* Mg8RhIr2 (No. 71), 193Ir Mössbauer effect: r²SCAN iridium quadrupole splitting Δ -1.52 mm/s, EFG Vzz (Ir) -9.02 ×10²¹ V/m², EFG asymmetry (Ir) 0.76
* WRhIr (No. 11), 193Ir Mössbauer effect: r²SCAN iridium quadrupole splitting Δ 1.04 mm/s, EFG Vzz (Ir) 6.14 ×10²¹ V/m², EFG asymmetry (Ir) 0.80
* Zr6IrBi2 (P-62m), 193Ir Mössbauer spectrum: r²SCAN iridium quadrupole splitting Δ 6.49 mm/s, EFG Vzz (Ir) 42.1 ×10²¹ V/m², EFG asymmetry (Ir) 0.00
* AuZrTe2 (No. 38), 197Au Mössbauer effect: r²SCAN+rVV10 gold quadrupole splitting Δ -0.76 mm/s, EFG Vzz (Au) -7.14 ×10²¹ V/m², EFG asymmetry (Au) 0.03
* La3Ir2B2N3 (No. 139), 193Ir Mössbauer effect: r²SCAN iridium quadrupole splitting Δ 8.21 mm/s, EFG Vzz (Ir) 53.2 ×10²¹ V/m², EFG asymmetry (Ir) 0.00
* Sc8IrAl2 (No. 71), 193Ir Mössbauer effect: r²SCAN iridium quadrupole splitting Δ -4.52 mm/s, EFG Vzz (Ir) -28.8 ×10²¹ V/m², EFG asymmetry (Ir) 0.33
* BaSr2Au2 (P4/mbm), 197Au Mössbauer spectrum: r²SCAN gold quadrupole splitting Δ 1.62 mm/s, EFG Vzz (Au) 14.7 ×10²¹ V/m², EFG asymmetry (Au) 0.48
* Ag8AuF6 (No. 147), 197Au Mössbauer effect: r²SCAN gold quadrupole splitting Δ 0.21 mm/s, EFG Vzz (Au) 1.98 ×10²¹ V/m², EFG asymmetry (Au) 0.00
* Sr2IrPtAl4 (No. 38), 193Ir Mössbauer effect: r²SCAN iridium quadrupole splitting Δ 3.60 mm/s, EFG Vzz (Ir) 23.3 ×10²¹ V/m², EFG asymmetry (Ir) 0.10
* K3IrF7 (No. 8), 193Ir Mössbauer effect: r²SCAN iridium quadrupole splitting Δ -6.31 mm/s, EFG Vzz (Ir) -40.8 ×10²¹ V/m², EFG asymmetry (Ir) 0.15
* IrAuSb4 (No. 14), 193Ir Mössbauer effect: r²SCAN iridium quadrupole splitting Δ -1.39 mm/s, EFG Vzz (Ir) -8.16 ×10²¹ V/m², EFG asymmetry (Ir) 0.80
* Mg5Rh4Au (No. 123), 197Au Mössbauer effect: r²SCAN gold quadrupole splitting Δ -1.77 mm/s, EFG Vzz (Au) -16.7 ×10²¹ V/m², EFG asymmetry (Au) 0.00
* Ca2LaIr (Pnma), 193Ir Mössbauer spectrum: r²SCAN iridium quadrupole splitting Δ -3.78 mm/s, EFG Vzz (Ir) -22.6 ×10²¹ V/m², EFG asymmetry (Ir) 0.73
* SrPb2IrO6 (No. 14), 193Ir Mössbauer effect: r²SCAN iridium quadrupole splitting Δ -1.26 mm/s, EFG Vzz (Ir) -8.09 ×10²¹ V/m², EFG asymmetry (Ir) 0.26
* Ca3Au2Sn3 (No. 63), 197Au Mössbauer effect: r²SCAN gold quadrupole splitting Δ 1.86 mm/s, EFG Vzz (Au) 17.3 ×10²¹ V/m², EFG asymmetry (Au) 0.27
* Ca2IrZn (Amm2), 193Ir Mössbauer spectrum: r²SCAN iridium quadrupole splitting Δ 1.29 mm/s, EFG Vzz (Ir) 8.16 ×10²¹ V/m², EFG asymmetry (Ir) 0.40
* Pt2Au (No. 164), 197Au Mössbauer effect: r²SCAN gold quadrupole splitting Δ -0.22 mm/s, EFG Vzz (Au) -2.04 ×10²¹ V/m², EFG asymmetry (Au) 0.00
* La3Cu3Au2 (No. 63), 197Au Mössbauer effect: r²SCAN gold quadrupole splitting Δ 3.16 mm/s, EFG Vzz (Au) 29.7 ×10²¹ V/m², EFG asymmetry (Au) 0.15
* Sr2AuGa3 (Pmm2), 197Au Mössbauer spectrum: r²SCAN gold quadrupole splitting Δ 4.24 mm/s, EFG Vzz (Au) 38.0 ×10²¹ V/m², EFG asymmetry (Au) 0.56
* BaAu2GaGe (No. 119), 197Au Mössbauer effect: r²SCAN gold quadrupole splitting Δ -0.85 mm/s, EFG Vzz (Au) -7.70 ×10²¹ V/m², EFG asymmetry (Au) 0.46
* Ba2Pd3AuGa4 (P-4m2), 197Au Mössbauer spectrum: r²SCAN gold quadrupole splitting Δ 2.21 mm/s, EFG Vzz (Au) 20.8 ×10²¹ V/m², EFG asymmetry (Au) 0.00
* Rh3IrGe4 (No. 6), 193Ir Mössbauer effect: r²SCAN iridium quadrupole splitting Δ 3.36 mm/s, EFG Vzz (Ir) 21.8 ×10²¹ V/m², EFG asymmetry (Ir) 0.07
* Sr7Au3 (P63mc), 197Au Mössbauer spectrum: r²SCAN gold quadrupole splitting Δ 1.37 mm/s, EFG Vzz (Au) 11.7 ×10²¹ V/m², EFG asymmetry (Au) 0.81
* Fe2Pt9Au (No. 123), 197Au Mössbauer effect: r²SCAN gold quadrupole splitting Δ 0.33 mm/s, EFG Vzz (Au) 3.14 ×10²¹ V/m², EFG asymmetry (Au) 0.00